First-principles data

Task: estimate the r2SCAN+rVV10 result for the ligand transfer F* + AlCl(CH3)2 → CH3* + AlFCl(CH3), which hands CH3 to a top Hf atom (originally bonded to 5 F and 3 O) on fluorinated m-HfO2(-111) with 18.3 F/nm² (A = 1.31 nm² per surface cell) (remark: not checked against measurements; the starting site has a lower form; the surface is metastable, as it has a lower form).
Answer: energy of the most stable bound configuration located relative to reactants at infinite separation -1.57 eV

Task: estimate the ωB97M-V/C-PCM//B3LYP-D4 result for the aqueous cleavage of the Si-O bond of Si(OH)3-OGa(OH)2(H2O) (a cluster model of a silicate of Ga) by water (helped by H3PO4) (3 further explicit waters, etchant at 1 mol/L, associative path) (remark: this method missed its lab check; the change with temperature is unreliable; B3LYP-D4 and ωB97M-V disagree, so the saddle may be misplaced; the metal has fewer neighbors than in many solids, so may react far more easily than its film; the metal may hold too few waters; forms with a further bridge, which can be much lower, were left out).
Answer: log10 of the pseudo-first-order Eyring rate constant per bond in s⁻¹ at 80 °C and 1 mol/L etchant 3.4 and log10 of the pseudo-first-order Eyring rate constant per bond in s⁻¹ at 160 °C and 1 mol/L etchant 2.8

Task: estimate the DFT-r2SCAN result for a Cu-for-N substitution (CuN) in hexagonal tantalum(III) nitride (P-62m) (chemical potentials bounded by the elemental phases or spontaneous vacancy formation, competing compounds not considered) (remark: not checked against measurements; may not be converged with the cell's size).
Answer: solution energy of Cu under Ta-rich conditions, relative to bulk Cu 4.77 eV and solution energy of Cu under N-rich conditions, relative to bulk Cu 7.47 eV

Task: estimate the r2SCAN+rVV10 result for a single Zr atom adsorbed on Ir(100).
Answer: nearest-neighbor Ir distance at the lowest-energy site 2.61 Å, adsorption height at the most stable site, measured from the clean surface's topmost atom 1.82 Å, net Bader charge at the lowest-energy adsorption site 1.56 e and size of the adatom's Hirshfeld spin moment at its lowest-energy binding site 0.00 Bohr magnetons

Task: estimate the r2SCAN on r2SCAN+rVV10 geometries result for one H2 molecule in amorphous Y2O3 (at one cell's lowest site, centred 1.55 Å from the nearest atom of the undisturbed glass, closest contact H to O 2.40 Å) (remark: not checked against measurements; a learned potential made the glass; bonds of the glass change; for the intact gas, which may also react with the glass).
Answer: gas insertion energy E_ins (w.r.t. the free gas, negative for binding) 0.37 eV

Q: What does HSE06 band edges on the r2SCAN+rVV10 line-up give for a shorted capacitor of wurtzite Al0.67Sc0.33N (0001) between Pt(111) electrodes (8 cation planes thick, ordered alloy with zigzag chains of the rarer cation, fcc Pt strained to fit the film, abrupt single-domain model, with Ga in place of all the outermost cations at its top interface, polarized away from the top interface) (remark: this method missed its lab check)?
A: The electron injection barrier at the electrode from which the polarization points away is 1.97 eV, the electron Schottky barrier height with polarization pointing toward the interface is 2.55 eV, the p-type Schottky barrier with polarisation pointing away from the interface is 2.30 eV and the Schottky barrier for holes Φ_Bp (P toward the contact) is 1.71 eV.

Q: What does r2SCAN on HSE06 geometries give for Tc on Al's site in wurtzite AlN (P63mc) (charge -1, spin 5/2, about C3v symmetry, nucleus: Al with 4 N at 1.84 to 1.91 Å, 3.12 Å from the atom with the most spin, mean of 6 alike) (remark: the isotropic part lacks core polarization)?
A: The isotropic ²⁷Al HFCC is 3.63 MHz and the ²⁷Al dipolar hyperfine coupling b (A_∥ = a_iso + 2b) is 0.45 MHz.

Q: What does DFT-HSE06 give for the N dopant at the O site of amorphous Ga-Zn-O with cation ratio Ga:Zn = 1:1 (site-averaged value) (remark: a learned potential made the glass; not checked against measurements, and a related check on crystals missed)?
A: The energy of the oxygen vacancy filling reaction with half a molecule of N2 (defect charge 0 unfilled and -1 filled, Fermi level at the conduction band minimum, negative if favoured) is -0.42 eV and the energy of the oxygen vacancy filling reaction with half a molecule of N2 (defect charge +2 unfilled and -1 filled, Fermi level at the conduction band minimum, negative if favoured) is -1.69 eV.

Q: What does ωB97X-D3(BJ) give for the post-reaction complex of the gas-phase protolysis Sn(N(CH3)2)4 + HI → Sn(N(CH3)2)3I + HN(CH3)2 (S = 0)?
A: The d(Sn–N) for the bond broken by the reaction is 2.51 Å, the Mayer bond order of the Sn–N bond broken in the reaction is 0.32, the d(H–I) for the bond broken by the reaction is 3.23 Å, the Mayer bond order of the H–I bond broken in the reaction is 0.00, the Sn-I bond distance (bond that forms during the reaction) is 2.69 Å and the Mayer bond order for the tin–iodine bond established in the course of the reaction is 0.95.

Q: What does optB88-vdW//rev-vdW-DF2 give for the reaction Ti(N(CH3)2)2Cl2* → Ti(N(CH3)2)Cl2* + N(CH3)2* on Si-terminated C54-TiSi2(111) precovered with 17.6 Ti per nm² (1.36 nm² cell) (remark: the same calculation in rev-vdW-DF2 missed its lab check on clean surfaces' barriers; the program warned about an electronic state; an adsorbed state may be short-lived; it may split as it lands)?
A: The E_TS − E_IS, with the adsorbed reactant as initial state is 0.26 eV.

Q: What does HSE06 ΔSCF give for a Hf atom (bonded to 7 O at 1.99 to 2.43 Å; 2.7 Å from the defect's centre; 1.0 Å into the amorphous HfO2 from the interface) at interstitial H (charge +1; 0.7 Å into the amorphous HfO2 from the interface) in a stack of amorphous HfO2 on amorphous Al2O3 (remark: atoms' shifts narrowly missed their lab check; one small model of the interface; includes a wider rearrangement of the stack; the frozen core made Hf's shifts 21% too large in test molecules)?
A: The Hf 4f BE shift vs. the same atom without the defect is 0.28 eV.

Task: estimate the harmonic transition-state theory on RPBE//rev-vdW-DF2 result for the reaction Ni(tmeda)Cl2* + B* → Ni(tmeda)Cl* + BCl* on Ni(111) (tmeda: tetramethylethylenediamine) (remark: the path may rise further; only an estimate, as no saddle converged).
Answer: log10(k_f/s⁻¹) at 200 °C, per site at unit coverages 7.0, log10(k_f/s⁻¹) at 300 °C, per site at unit coverages 7.8, log10(k_f/s⁻¹) at 400 °C, per site at unit coverages 8.4 and base-10 logarithm of the per-site reverse rate constant in s⁻¹ at 300 °C and unit coverages -8.1

Task: estimate the B3LYP-D4/C-PCM result for the second transition state in the aqueous cleavage of the Ta-O bond of TaO(OH)2-OTaO(OH)2 (a cluster model of Ta2O5) by two HF (3 further explicit waters, etchant at 1 mol/L, its parts already together, a path on which the metal first binds the new group; at this point: Ta-F forms and H transfer).
Answer: interatomic distance r(Ta-O) for the bond to the departing group 1.907 Å, magnitude of the imaginary wavenumber 84 cm^-1, incipient Ta–F bond length 3.364 Å and angle θ between the incipient bond and the bond to the leaving group (LG) 69 degrees

Q: What does r2SCAN+rVV10 give for Ruddlesden-Popper Ba5Ti4O13 (stress-free, space group Fmm2, the ideal Ruddlesden-Popper cell's axes a ≤ b)?
A: The unit cell parameter a is 4.017 Å, the cell parameter along the b axis is 4.017 Å, the lattice parameter c is 37.038 Å and the formula-unit volume is 298.90 Å^3.

Task: estimate the r2SCAN+rVV10 on r2SCAN geometries result for an extra Mn atom in porous organosilicate glass (SiCOH) with two methyl groups to three Si (Fermi level at mid-gap) (remark: not checked against measurements; the glass is a bond-switching model; a higher charge may be more stable; no lower charge was tried).
Answer: most stable charge state 1 e

Q: What does RPBE on r2SCAN geometries give for an Ta atom dissolved interstitially in amorphous W64B20N16 (inserted into the largest voids, then relaxed, average over sites) (remark: not checked against measurements; a learned potential made the glass)?
A: The incorporation energy with respect to bulk Ta is 0.45 eV.